According to r2SCAN on r2SCAN+rVV10 geometries, a Si atom (bonded to 2 H and 2 N, and to O of the surface) of intact adsorbed SiH2(NHtBu)2 on hydroxylated monoclinic ZrO2(-111), with 4.5 bridging OH per nm² (coverage 0.75 per nm²) (remark: a bond of the surface opens) has a ground-state partial charge on Si from Bader analysis of 2.99 e, a final-state Bader charge of Si, including the core-hole charge of 2.62 e and an extra electrons in the adsorbate's Bader volumes with the core hole relative to the ground state (overestimate of charge transfer) of 0.33.

At the r2SCAN on r2SCAN+rVV10 geometries level, a Si atom (in Cl3Si; bonded to 3 Cl, and to 2 O of the surface) of reacted SiCl4 (split into Cl3Si (on Hf and O) and Cl (with no bond to the surface)) on hydroxylated m-HfO2(-111) termination (per nm²: 2.3 terminal OH, 2.3 μ-OH, 2.3 H2O) (0.76 nm⁻² coverage) (remark: other products may be lower) shows a ground-state partial charge on Si from Bader analysis of 3.00 e, a final-state Bader charge of Si, including the core-hole charge of 2.58 e and an extra electrons in the adsorbate's Bader volumes with the core hole relative to the ground state (overestimate of charge transfer) of 0.47.

According to r2SCAN on r2SCAN+rVV10 geometries, a surface Si atom (bonded to 4 O, and to N of the adsorbate; 1.5 Å below the adsorbate-free surface's top heavy atom) beside intact adsorbed (3-aminopropyl)triethoxysilane on dehydrated amorphous SiO2 with strained, exposed Si sites and 1.4 free OH/nm² (0.69 nm⁻² coverage) (remark: one small patch, and a learned potential made the glass; the surface is metastable, as it has a lower form) has a ground-state partial charge on Si from Bader analysis of 3.21 e and a final-state Bader charge of Si, including the core-hole charge of 3.27 e.

According to r2SCAN on r2SCAN+rVV10 geometries, a Si atom (bonded to 3 O of the surface) of reacted SiCl2 (split into Si (on O) and 2 × Cl (on Al)) on Al2O3(0001) (α phase, clean surface) (0.73 nm⁻² coverage) (remark: other products may be lower) has a ground-state partial charge on Si from Bader analysis of 1.68 e, a final-state Bader charge of Si, including the core-hole charge of 1.92 e and an extra electrons in the adsorbate's Bader volumes with the core hole relative to the ground state (overestimate of charge transfer) of 0.63.